Calculated properties

an N dangling bond (backed by three Ga) with added F near the interface of SiO2 on the polar faces of Al0.25Ga0.75N, 1.1 Å into the Al0.25Ga0.75N from interface 2, the N face, (000-1), of Al0.25Ga0.75N against SiO2 by DFT-HSE06 (remark: one site in one model; the defect moves or rebonds away from this site; the site was built around H, so may be tight; a lower structure may be missing; a nearby site is lower; a lower state of another sort isn't counted; not checked against measurements) => F binding energy (positive if bound) relative to interstitial F 4.8 Å into Al<sub>0.25</sub>Ga<sub>0.75</sub>N, Fermi level at the Al<sub>0.25</sub>Ga<sub>0.75</sub>N VBM 0.84 eV